Simulation summary

Task: estimate the HSE06 result for Mo₂WSe₆ in P3m1, No. 156.
Answer: calculated least direct gap 1.68 eV

Task: estimate the PET-MAD, harmonic (on a structure that the potential relaxed and DFT didn't) result for Pt₄CaSi₄ in I4/m, No. 87 (element: Ca).
Answer: lowest optical phonon at Γ (negative if imaginary) by a learned potential -50 cm⁻¹, highest phonon at Γ without the LO shift by a learned potential 452 cm⁻¹, lowest phonon among the waves that double the cell (negative if imaginary) by a learned potential -55 cm⁻¹, most imaginary phonon (negative, or 0 if there is none) by a learned potential -55 cm⁻¹ and top of the phonon spectrum by a learned potential 452 cm⁻¹

Task: estimate the PBE result for ThCuSi in P63/mmc.
Answer: volume 20 Å³ per atom

Task: estimate the r2SCAN+rVV10 result for ScNaSe₂ in R3̄m, No. 166.
Answer: volume 23 Å³ per atom